Simulation summary

aqueous cleavage of the Si-Si bond of SiH(OH)-SiH2 in the ring SiH(OH)(SiH2)3 (a cluster model of amorphous silicon) by HF, 3 additional explicit H₂O, etchant at 1 mol L⁻¹, associative reaction path
functional: ωB97M-V/SMD//B3LYP-D4
remark: this method missed its lab check
electronic energy change on forming the reactant complex from the isolated reactants: -29.5 kJ mol⁻¹
electronic energy of the first transition structure (Si–F formation accompanied by H transfer) measured from the reactants at infinite separation: 1.8 kJ mol⁻¹
electronic energy of formation of the first intermediate (adduct) from the isolated reactants: -19.4 kJ mol⁻¹
relative electronic energy of TS2 (Si–Si scission, separated reactants = 0): -10.8 kJ mol⁻¹
relative electronic energy of the second intermediate (bond cleaved, new group at the center, separated reactants set to zero): -38.8 kJ mol⁻¹
electronic energy of TS3 (H transfer) relative to the separated reactants: -31.8 kJ mol⁻¹

the aqueous cleavage of the Si-O bond of SiF3-OSi(NH2)3 (a cluster model of silicon oxynitride) by water (helped by H3PO4), 3 further explicit waters, etchant at 1 mol/L, associative path
functional: ωB97M-V/SMD//B3LYP-D4
remark: this method missed its lab check
electronic energy change on forming the reactant complex from the isolated reactants: -67.7 kJ mol⁻¹
electronic energy of formation of the first intermediate (adduct) from the isolated reactants: -91.8 kJ mol⁻¹
electronic energy change from the separated reactants to the second transition state, in which a new Si–O bond is formed: -72.4 kJ mol⁻¹
E$_{el}$(INT2, adduct) − E$_{el}$(separated reactants): -110.9 kJ mol⁻¹
electronic energy of TS3 (H transfer) relative to the separated reactants: -106.0 kJ mol⁻¹
electronic energy of INT3 (adduct) relative to the separated reactants: -108.5 kJ mol⁻¹